Calculated properties

diffusion of Ta along the (10-13)[1-210] symmetric tilt GB in hcp Ru was studied in DFT (PBEsol) (remark: the same calculation in r2SCAN missed its lab check), where its migration barrier of the pair of substitutional Ta and a vacancy on Ru sites (along [1-210]) equals 1.55 eV and its migration barrier of the pair of substitutional Ta and a vacancy on Ru sites (along [30-3-2]) equals 3.23 eV.